Computed values

GGA-PBEsol gives BeZn5Se6 (space group P3m1) a hole mass (harmonic mean over directions) of 0.304 m_e, a shear modulus (Hill average) of 30.10 GPa, a Young's modulus (Hill average) of 78.46 GPa, an elastic constant C11 of 107.0 GPa and an elastic constant C12 of 49.10 GPa.

GGA-PBEsol gives B1 ScS (uniaxially strained by +3.6% along [110]) (remark: without LO-TO splitting) a highest zone-center phonon frequency of 329 cm-1.

GGA-PBEsol predicts that Rb2TeO2F4 (space group I4/m) has a shear modulus (Hill average) of 6.10 GPa, a Young's modulus (Hill average) of 15.75 GPa, an elastic constant C11 of 19.60 GPa, an elastic constant C12 of 8.46 GPa and an elastic constant C13 of 8.41 GPa.

r²SCAN predicts that perovskite KTaO3 (P4mm before relaxation) has a theoretical band gap of 2.58 eV. Experiment gives it a band gap of 3.42 eV.

r²SCAN predicts that HfFe5 (space group F-43m) has a lattice constant a of 6.838 Å, a density of 9.509 g/cm³, a mean distance to the nearest neighbour of 2.551 Å, a shortest distance from Hf to its first shell of neighbours of 2.836 Å and a longest distance from Hf to its first shell of neighbours of 2.961 Å.

r²SCAN predicts that CaTaIr2Al (space group I-4m2) has a density of 10.91 g/cm³, a mean distance to the nearest neighbour of 2.687 Å, a lattice constant a of 4.153 Å, a lattice constant c of 11.16 Å and a mean distance from the Ta site to its 4 nearest neighbours of 2.556 Å.

GGA-PBEsol gives Au3Cu2In (space group P-6m2) a volume of 16.1 Å³/atom.

HSE predicts that In2Al4P5As (space group P3m1) has a theoretical smallest direct gap of 2.589 eV.

r²SCAN gives TiTa2C2 (space group Immm) a volume of 12.7 Å³/atom.

r2SCAN+D3(BJ) gives ordered In0.4Al0.6N (space group R3m) a static dielectric constant of 9.7.

SCAN gives In4Al2AsSb5 (space group P3m1) a volume of 31.8 Å³/atom.

vdW-DF-cx predicts that CsBrCl2 (space group R-3m) (remark: without LO-TO splitting) has a highest zone-center phonon frequency of 261 cm-1.

SevenNet-l3i5 (machine-learned potential) predicts that PtNi5Sn2 (space group I4/mmm) has a shear modulus (Hill average) of 53.62 GPa, a Young's modulus (Hill average) of 144.4 GPa, an elastic constant C11 of 239.2 GPa, an elastic constant C12 of 114.5 GPa, an elastic constant C13 of 127.6 GPa and an elastic constant C33 of 194.4 GPa.

r²SCAN gives SrMgIn4Pd2 (space group Immm) a lattice constant a of 4.371 Å, a lattice constant b of 8.032 Å, a lattice constant c of 10.53 Å, a density of 7.043 g/cm³ and a mean distance to the nearest neighbour of 2.747 Å.

r²SCAN gives InGaS2Se (space group Cm) (biaxially strained by +2.25% in the (001) plane, cell otherwise fixed) (remark: without LO-TO splitting) a highest zone-center phonon frequency of 320 cm-1.

GGA-PBEsol gives Li2AlGaSe4 (space group I-4) a static dielectric constant of 8.1.